Calculated properties

Formula & Space group & Case & measured & Method & Remark & Result \\
\hline
tetragonal Co₄Fe₃Ga & #123 & - & - & PET-OMat-S (machine-learned potential) & - & elastic constant C44 128.4 GPa; Poisson's ratio (Hill average) 0.300; longitudinal speed of sound in a polycrystal 5.916 km/s; transverse speed of sound in a polycrystal 3.160 km/s; elastic Debye temperature 463.5 K \\
trigonal GaGeS₃ & #162 & - & - & vdW-DF3-opt2 & - & volume 20.6 Å³ per atom \\
In3Al2AsSb4 & Imm2 & on the lattice of In3Ga2AsSb4 & - & HSE06 hybrid DFT & - & computed band gap 0.79 eV \\
C12H24As2Te2 & P-1 & - & - & vdW-DF-cx & doubtful: it includes the strain energy of another functional's geometry & formation energy 0.02 eV per atom \\
Ni2CuSn4 & R-3m & - & - & r2SCAN meta-GGA & - & volume 18.7 Å³ per atom \\
tetragonal mercurous fluoride & #139 & - & - & rev-vdW-DF2 & without LO-TO splitting & highest zone-center phonon 334 cm⁻¹ \\
orthorhombic ordered Cs₀.₅K₀.₂₅Rb₀.₂₅Mg₀.₅Cd₀.₅Sb & #42 & - & - & HSE06 hybrid DFT & - & volume 35.6 Å³ per atom \\
HfIr & P4/mmm & - & - & GGA-PBEsol & - & density of states within about 0.2 eV of the Fermi level 0.765 states/eV per atom; mean Fermi velocity 5.198 10⁵ m/s; shear modulus (Hill average) 67.55 GPa; Young's modulus (Hill average) 184.3 GPa; elastic constant C11 304.5 GPa; elastic constant C12 160.9 GPa \\
tetragonal Ag₂Hg₅V & #139 & - & - & PET-OMat-S (machine-learned potential) & - & shear modulus (Hill average) 9.60 GPa; Young's modulus (Hill average) 27.28 GPa; elastic constant C11 66.60 GPa; elastic constant C12 55.80 GPa; elastic constant C13 51.98 GPa; elastic constant C33 64.69 GPa \\
triclinic PbSnTe₂ & #2 & P-1 ordered phase & - & DFT-LDA & doubtful: it includes the strain energy of another functional's geometry & formation energy -0.31 eV per atom \\
tetragonal GaIr₄La₂Pb₃ & #115 & - & - & SevenNet-0 (machine-learned potential) & doubtful: it relaxed to a cell whose proportions differ from the given one's by over 8% & lowest optical phonon at the zone centre (negative if imaginary) -40.71 cm⁻¹ \\
L12 InPt₃ & - & - & band gap = 0 eV (Cu3Au type, a metal, no gap) & r2SCAN meta-GGA & - & computed band gap 0.00 eV \\
tetragonal CoMoTa & #107 & - & - & r2SCAN-L & - & magnetic moment 0.67 μB per atom \\
monoclinic FePSe & #14 & -0.75% [001] uniaxial strain & - & B1WC & - & computed band gap 1.27 eV \\
Zr2CoPtCu2In2 & P-4m2 & - & - & r2SCAN meta-GGA & - & transverse speed of sound in a polycrystal 2.275 km/s; elastic Debye temperature 297.3 K \\
CdHgZnTe3 & P3m1 & - & - & HSE06 hybrid DFT & - & computed smallest direct gap 0.945 eV \\